DFT-r2SCAN run on NaNdO2 (space group I41/amd) (remark: doubtful: it includes the strain energy of another functional's geometry) finished: formation energy = -2.92 eV/atom
DFT-PBEsol run on ordered ZnSe0.8Te0.2 (space group Imm2, orthorhombic) finished: formation energy = -0.60 eV/atom
MACE-MPA-0 (machine-learned potential) run on MnCo7 (space group Pmm2, orthorhombic) finished: volume = 10.9 Å³/atom
DFT-PBE run on ordered K0.5Li0.5NbO3 (space group R3, rhombohedral), -3% biaxial strain in the (0001) plane, other dimensions held (remark: doubtful) finished: electron effective mass = 2.51 m_e
DFT (LDA) run on M'-YTaO4, -3% biaxial strain in the (100) plane finished: electron effective mass = 1.52 m_e
PBE+D3 run on SiSn (space group R-3m) finished: lowest optical phonon at the zone centre (negative if imaginary) = 54.34 cm⁻¹
DFT (LDA) run on ordered W0.5Mo0.5S2, nanosheet finished: ionization potential = 6.06 eV
DFT-r2SCAN run on SiZrO4 (space group R-3m, rhombohedral) (remark: doubtful: it includes the strain energy of another functional's geometry) finished: formation energy = -2.64 eV/atom [measured: SiZrO4 (zircon, I41/amd): formation enthalpy -2033.4 kJ/mol, or -3.5125 eV/atom (298 K)]
GFN1-xTB (tight binding) run on ordered Ge0.75Sn0.25 (space group R3m, rhombohedral), -3% uniaxial strain along [11-20] finished: volume = 25.9 Å³/atom
GFN1-xTB (tight binding) run on Sn4Ge7Si (space group P3m1) finished: bulk modulus = 61 GPa
DFT-PBEsol run on ordered Mg0.5Cd0.25Zn0.25S (space group Pm, monoclinic) finished: calculated band gap = 2.00 eV
PET-OMat-S (machine-learned potential) run on TaTi3Si4 (space group Pmmm) finished: bulk modulus = 141 GPa